Computed values

Within GGA-PBEsol, monoclinic Pd7Li3 (C2/m) is found to have a formation energy of -0.25 eV/atom. trigonal Fr2KI3 (P-3m1) (P3m1 order with 17% unlike pairs) was studied in GGA-PBEsol, where its formation energy equals -1.61 eV/atom. monoclinic K2AgAsSeS3 (Cm) was studied in MACE-MPA-0 (machine-learned potential), where its formation energy equals -0.54 eV/atom. Within GGA-PBEsol, CdHg3Zn4S8 (P3m1) is found to have a formation energy of -0.54 eV/atom.